Simulation summary

According to r2SCAN, Ho3Ni3Ga [Cmcm] has a D$_{calc}$ of 9.57 g/cc, an E$_{hull}$ (compound itself excluded from the hull) of 11 meV per atom and a DOS at the Fermi level of 0.70 per eV per atom.

According to r2SCAN+rVV10, Na$_6$VI$_8$ [Fm$\bar{3}$m, #225] has a volume per atom of 34 A^3/atom.